IrAl3 (100) surface (space group P42/mnm), d_slab = 16.3 Å by v2-sregTM => average DOS within approximately ±0.2 eV of the Fermi level 0.355 states/eV per atom